According to transition-state theory on r²SCAN+rVV10, a Ga adatom on Ag(111) (remark: this method missed its lab check on barriers; only a scale, as the barrier is under 3 kT) has a single-path hopping rate in the most favorable direction at 25 °C of 1.7e+11 s⁻¹, a single-path hopping rate in the most favorable direction at 100 °C of 2.6e+11 s⁻¹, a single-path hopping rate in the most favorable direction at 250 °C of 4.1e+11 s⁻¹ and a single-path hopping rate in the most favorable direction at 400 °C of 5.3e+11 s⁻¹.
According to transition-state theory on PBEsol, a Fe adatom on Hf(0001) (remark: the same calculation in r2SCAN+rVV10 missed its lab check on barriers; the adatom is metastable, as it's lower once it enters or rearranges the surface; a lower route may have been missed; functionals disagree on its spin) has a single-path hopping rate in the most favorable direction at 25 °C of 1e+07 s⁻¹, a single-path hopping rate in the most favorable direction at 100 °C of 1.5e+08 s⁻¹, a single-path hopping rate in the most favorable direction at 250 °C of 3.3e+09 s⁻¹ and a single-path hopping rate in the most favorable direction at 400 °C of 1.8e+10 s⁻¹.